First-principles data

crystal	symmetry	system	method	remark	result
TaW3S8	Cm	-1% biaxial strain in the (100) plane	PBE+D3(BJ)	-	unit cell dimension a 12.06 angstrom; unit cell dimension b 3.167 angstrom; cell length c 10.98 angstrom; density ρ 7.923 g/cm^3; avg. NN distance rNN 2.405 angstrom; minimum first-shell coordination distance d_min of Ta 2.432 angstrom
monoclinic Co2 Li3 Ni1 O6	C2/m, No. 12	-0.8% isotropic strain within the (001) plane	DFT-PBEsol	-	magnetic moment per atom 0.08 μ_B/atom
monoclinic Al1 O6 Y3	Cm, No. 8	-2.4% isotropic strain within the (001) plane	DFT-PBE	-	CBM effective mass 0.47 m₀
CsGaCuAs2	P-4m2	-	MS2	doubtful: it includes the strain energy of another functional's geometry	formation energy from the elements -0.18 eV/atom
Cs2Pb2Cl3Br3	Cm	-	DFT-PBEsol	-	directionally averaged hole effective mass (harmonic mean) 0.186 m₀
trigonal As1 Br1 Mn2	P3m1, No. 156	P = 3 GPa	r2SCAN+rVV10	-	D(EF) 0.348 states/eV per atom; average vF 2.289 10⁵ m/s; maximum site-projected spin moment 3.874 μB
monoclinic Al1 Cu2 In1 O4	C2/m, No. 12	+1% biaxial (010) strain at constant perpendicular cell length	DFT-PBEsol	-	ΔE vs. the undeformed cell 2.868 meV/atom; avg. in-plane stress (+ = tension) 4.167 GPa
Ti2SiGe	P2/m	-	PET-OMat-S (machine-learned potential)	-	volume per atom 15.4 Å³ per atom